DFT results

Crystal	Symmetry	Case	Method	Remark	Result
amorphous Al₂O₃ surface with an OH density of 7.2 nm⁻²	-	Mo(CO)6 adsorbed on a full inhibitor layer of benzenethiol (bound by PhSH + OH* → C6H5S* + H2O; 2.7 per nm²), lateral cell area: 1.11 nm²	optB88-vdW//r2SCAN+rVV10	not checked against measurements; one patch of a glass that a learned potential made; the slab has a lower form	molecular adsorption energy (negative if bound) -1.08 eV
c-indium(III) oxide	-	point defect Ti_In, In(C2) site, q = +1, without phonon-carrier scattering, n_def = 1e20 cm⁻³	HSE06 (partly with r2SCAN force constants) + T-matrix and Boltzmann transport	the same calculation in r2SCAN missed its lab check on dopants that give free carriers	mean phonon-defect scattering rate from the mass change alone (0.5 THz) 0.0049 ns⁻¹; mean phonon-defect scattering rate from the mass change alone (1 THz) 0.075 ns⁻¹; mean phonon-defect scattering rate from the mass change alone (1.5 THz) 0.37 ns⁻¹; mean phonon-defect scattering rate from the mass change alone (2 THz) 1.1 ns⁻¹; mean phonon-defect scattering rate from the mass change alone (3 THz) 6.3 ns⁻¹; mean phonon-defect scattering rate from the mass change alone (4 THz) 25 ns⁻¹
gaseous ZrO	-	name: zirconium monoxide	PBE0-D3(BJ)//ωB97X-D3(BJ)	a ground state's spin is unsure	adiabatic ionization energy 6.71 eV
Si₃₆F₈O₆₈ model of FSG (SiOF) containing 7 atom % F	-	reaction Si-F + NH3 → Si-NH2 + HF of one molecule with one Si-F bond, one 1.58 Å bond taken as typical, bond lengths at the attacked Si: 1.58 Å to F and 1.61, 1.61, 1.61 Å to O, outgoing F attached to 1 Si	rev-vdW-DF2 on r2SCAN+rVV10 geometries	barely checked against measurements; the glass is a bond-switching model; probably about 0.2 eV too low, to judge by coupled cluster on molecules	transition-state energy (relative to the free gas and the empty glass) 0.71 eV; activation barrier (from the molecule's lowest state beside the bond) 1.23 eV
the gas-phase ligand exchange Si(OCH3)4 + Si2H6 → SiH(OCH3)3 + CH3OSiH2SiH3	-	-	ωB97M-V//ωB97X-D3(BJ)	-	Eckart tunneling factor at the highest transition state (100 °C) 1; Eckart tunneling factor at the highest transition state (200 °C) 1; Eckart tunneling factor at the highest transition state (300 °C) 1; Eckart tunneling factor at the highest transition state (400 °C) 1
Cu₂O(100) slab with 5.6 bridge-bonded OH per nm² (native Cu oxide model)	-	reaction O-H* + RuCp2 → O-Ru(C5H5)* + CpH (RuCp2 = bis(cyclopentadienyl)ruthenium), lateral cell area: 1.43 nm²	optB88-vdW//r2SCAN+rVV10	r2SCAN+rVV10 missed its lab check on barriers	activation barrier (from the adsorbed state) 2.01 eV; transition-state energy (relative to the separated reactants) 1.15 eV
the aqueous cleavage of the Si-O bond of Si(OH)3-OSi(OH)3 (a cluster model of SiO2) by OH⁻	-	2 further explicit waters, etchant at 1 mol/L, associative path	r2SCAN-D4/SMD//B3LYP-D4	this method missed its lab check	Gibbs energy barrier at 25 °C (largest rise from the reactants or any minimum reached first) 47.2 kJ/mol; log10 of the Eyring rate per bond in s⁻¹ (25 °C, 1 mol/L of etchant) 4.5
monoclinic hafnia	-	point defect P_O, at the O site with 3 Hf neighbors (average distance 2.08 Å), spin moment 0 μB in the +7 charge state and 1 μB in the +6 charge state	DD-r2SCAN	it has rearranged away from the named sites; one charge is never the lowest (negative U); an unsure charge correction; such values missed their lab check	vertical emission energy if radiative (electron capture at charge +7) 1.69 eV; vertical photoionization energy (electron release from charge +6) 5.75 eV
gaseous RuOCl3⁻	-	singlet, anion of: trichlorooxoruthenium	ωB97X-D3(BJ)	-	Hirshfeld charge on the Ru atom 0.45 e; Hirshfeld charge on the O atom -0.34 e; Hirshfeld charge on each Cl atom -0.37 e
α-quartz SiO₂(0001) with a surface F density of 9.7 nm⁻²	-	etch step (*O)SiF3 + CF2(g) → SiF3-CF2-*O (CF2 inserting into the Si-O back bond; once the site has reacted with 1 HF), periodic slab with a lateral area of 1.44 nm²	r2SCAN+rVV10	charges from the smooth valence density	Bader charge of the reacting O atom at the transition state -1.40 e; Bader charge of the reacting Si atom at the transition state 3.24 e; Bader charge of the reacting C atom at the transition state 1.16 e
single Re adatom on a free-standing pristine GaS monolayer	-	-	rev-vdW-DF2 on r2SCAN+rVV10 geometries	the same calculation in r2SCAN+rVV10 missed its lab check; a second code binds it more weakly	binding energy (at its deepest site, against the free atom, positive if bound) 4.26 eV
copper	Fm-3m, no. 225	silver on the copper sublattice at the γ_us configuration for (111) slip by 1/6[11-2]	RPBE on r2SCAN geometries	not checked against measurements	segregation energy (on the site nearest the fault plane, negative if bound) -0.059 eV
near-interface Ge dangling bond backed by three O, GeO₂ on Ge(001)	-	3.7 Å into the amorphous GeO2 from interface 2, total charge 0, reaction: Ge• + NH3 → Ge-NH2 + H	LC-ωPBE	one path at one site in one model; the bonds that change differ from those named; an end point may not be fully relaxed; not checked against measurements	energy of the transition state relative to the neutral dangling bond alone and NH3 in the gas 1.29 eV
SiHCl(ads) → SiCl(ads) + H(ads) on Ni-terminated δ-Ni₂Si(100) (axes b < a < c)	-	-	harmonic transition-state theory on r2SCAN+rVV10//rev-vdW-DF2	the same calculation in rev-vdW-DF2 missed its lab check on barriers	log10 of the forward rate constant in s⁻¹ (200 °C) 10.3; log10 of the forward rate constant in s⁻¹ (300 °C) 11.0; log10 of the forward rate constant in s⁻¹ (400 °C) 11.4; log10 of the backward rate constant in s⁻¹ (300 °C, per site at unit coverages) 13.1
C₂H₆ on the Si-terminated (111) surface of C54-phase TiSi₂	-	-	rev-vdW-DF2	-	C-H bond length within the adsorbate 1.10 Å; C-C bond length within the adsorbate 1.53 Å
a free-standing (110) film of 6 cation layers cut from tetragonal (P42/nmc) ZrO2	-	indexed on a 3.6 × 3.6 × 5.2 Å cell, at +1.5% biaxial strain, bare, held to its symmetry	r2SCAN on r2SCAN+rVV10 geometries	not checked against measurements; keeps its phase only while its symmetry is held	surface energy (mean of both faces, relative to the equally strained crystal) 1.97 J/m2; energy relative to the bulk monoclinic (P21/c) phase without strain 650.6 meV per cation; magnitude of the difference between its faces' vacuum levels 0.00 eV
elementary step *ZnCl → *Zn + *Cl on W(110)	-	-	RPBE//rev-vdW-DF2	this method puts whole depositions too far uphill	reaction energy (each species adsorbed separately) -0.43 eV
homogeneous gas reaction in which SiHCl₃ and SiH₂I₂ swap ligands to yield SiCl₃I and SiH₃I	-	-	r2SCAN-D4//ωB97X-D3(BJ)	not checked against measurements	reaction enthalpy at 298 K 8.8 kJ/mol
polar orthorhombic HfO₂ (space group 29) with a cation-site Sn fraction of 6.25%	-	σ = 0, one Hf₃₀Sn₂O₆₄ SQS supercell, coherent polarization reversal with polar/spacer layer exchange	r2SCAN+rVV10	not checked against measurements	switching barrier 69.7 meV per formula unit; energy of the reversed state relative to the start, with the dopants left in place 0.0 meV per formula unit; spontaneous polarization (half the charge switched along c) 52.7 μC/cm²
clean (110) surface of molybdenum	-	full inhibitor layer of pivalic acid (bound by tBuCOOH → C5H9O* + O* + ½ H2), supercell area 1.54 nm², surface density 2.6 molecules per nm²	r2SCAN+rVV10	the first product reacted further	mean length of the C-Mo bonds to the surface 2.29 Å; mean length of the O-Mo bonds to the surface 2.19 Å; mean Bader charge of a molecule's largest adsorbed fragment -1.16 e; change in the cell's dipole moment from the uninhibited surface (positive if its positive end points outward) 0.79 e Å
one Sn atom on free-standing pristine monolayer 1H-WSe2	-	-	HSE06+rVV10 on r2SCAN+rVV10 geometries	the same calculation in r2SCAN+rVV10 missed its lab check	binding energy (at its deepest site, against the free atom, positive if bound) 0.98 eV; energy relative to the free atom (at the transition state for passing through) 3.58 eV
MgCp2 adsorbed on bare AlN(10-10)	-	molecularly adsorbed at 1.08 per nm²	r2SCAN+rVV10	not checked against measurements; partly dissociated, with a bond stretched by over 18%	adsorption energy (negative if bound) -3.49 eV
clean (10-10) surface of ruthenium	-	reaction H2 → H* + H*, in-plane cell area 0.92 nm², pressure of the gas 10 Pa	transition-state theory on r2SCAN+rVV10	this method missed its lab check on barriers; no saddle was found; r2SCAN+rVV10's magnetism here may be an artefact	log10 of the reaction probability per collision (250 °C) 0.0
a-In–Ga–Zn–O with cation ratio In:Ga:Zn = 5:1:6	-	O atom (neighbours Zn at 1.96 Å (which has 4 O), Ga at 1.99 Å (3 O), Zn at 2.00 Å (4 O), Zn at 2.09 Å (4 O); 3.05 Å from the defect) at an O vacancy (charge 0; the missing O was bonded to 1 In, 1 Ga and 1 Zn; nearest metals Ga at 1.5 Å, Zn at 1.7 Å, In at 2.4 Å, Zn at 3.2 Å and In at 3.7 Å)	DFT-r2SCAN	such values missed their lab check; a learned potential made the glass	quadrupole coupling C_Q of ¹⁷O -2.15 MHz; field-gradient asymmetry η 0.64
an isolated pair of neutral Fe and Tc atoms	-	lowest electronic state found, classical scattering by the repulsive part of the potential, Fe striking Tc at rest, by laboratory energy	scalar-relativistic r2SCAN	not checked against measurements	nuclear stopping cross section (at 157 eV) 258 eV Å²; nuclear stopping cross section (at 471 eV) 509 eV Å²; nuclear stopping cross section (at 1570 eV) 984 eV Å²; nuclear stopping cross section (at 4711 eV) 1570 eV Å²
hydroxylated wurtzite ZnO(10-10) with 3.0 terminal OH, 3.0 bridging OH and 3.0 H₂O per nm², with CHF₃ adsorbed	-	molecularly adsorbed at 0.75 per nm²	r2SCAN+rVV10	-	deformation energy of the surface 0.01 eV; deformation energy of the adsorbate 0.00 eV; interaction energy of the deformed adsorbate and surface -0.37 eV; nonlocal dispersion term of the adsorption energy -0.17 eV; zero-point energy change on adsorption 0.02 eV; highest harmonic wavenumber of the adsorbate 3140 cm-1
reaction Al(CH3CH(CH3)O)(C2H5)2* → Al(CH3CH(CH3)O)(C2H5)* + C2H5* on Al-terminated γ-TiAl(110)	-	-	harmonic transition-state theory on optB88-vdW//rev-vdW-DF2	the same calculation in rev-vdW-DF2 missed its lab check on barriers	log10 of the forward rate constant in s⁻¹ (200 °C) 12.3; log10 of the forward rate constant in s⁻¹ (300 °C) 12.4; log10 of the forward rate constant in s⁻¹ (400 °C) 12.4; log10 of the backward rate constant in s⁻¹ (300 °C, per site at unit coverages) 10.8; log10 of the reaction probability per collision from the gas (300 °C) 0.0
isolated neutral Na–Cr atom pair	-	lowest-lying state found, central collision (b = 0), energy in the centre-of-mass frame	scalar-relativistic Hartree-Fock	not checked against measurements	distance of closest approach (at 1 eV) 2.223 Å; distance of closest approach (at 3 eV) 1.835 Å; distance of closest approach (at 10 eV) 1.450 Å; distance of closest approach (at 30 eV) 1.166 Å; distance of closest approach (at 100 eV) 0.877 Å; distance of closest approach (at 300 eV) 0.610 Å
wurtzite AlN with 41.7% Sc on the cation sublattice	-	(0001) film, in-plane biaxial strain +2%, a single quasi-random Al₂₈Sc₂₀N₄₈ configuration	r2SCAN+rVV10	-	density 3.409 g/cm³; effective polar phonon frequency (perpendicular to c) 589 cm-1; effective polar phonon frequency (along c) 407 cm-1
gas-phase dissociation iPr-amd⁺ (rearranged) → CH3CHNC(CH3)NCH(CH3)2⁺ + CH3	-	parent molecule: the neutral radical of the N,N'-diisopropylacetamidinato ligand	ωB97M-V//ωB97X-D3(BJ)	not checked against measurements	dissociation energy at 0 K 3.59 eV
aqueous [B(H3SiO4)(OH)3]⁻	-	tetrahedral, singlet, ligand bound by 1 O, protonated at O ×3; ligand, in any protonation state: silicate	ωB97M-V/SMD//B3LYP-D4 with no outer waters	-	Wiberg bond order from B to the ligand's O 0.73; lowest Wiberg bond order from B to hydroxide 0.73; highest Wiberg bond order from B to hydroxide 0.81
amorphous In-Ga-Zn oxide (In:Ga:Zn = 2:1:1)	-	O atom (bonded to 2 In, 1 Ga and 1 Zn; to 1 In, 1 Ga and 1 Zn without the defect; 3.90 Å from the defect) at interstitial H (charge +1; as a hydroxyl; nearest metals Zn at 2.5 Å, In at 2.6 Å, In at 2.7 Å, In at 2.9 Å and In at 3.2 Å)	DFT-r2SCAN	not checked against measurements; a learned potential made the glass; without the cell's charged background, about 0.2 eV higher per unit of positive charge; with the core hole its sign may differ	initial-state O 1s binding-energy shift (relative to its element's mean in the defect-free film) 0.30 eV; initial-state O 1s binding-energy shift (relative to the same atom without the defect) 0.06 eV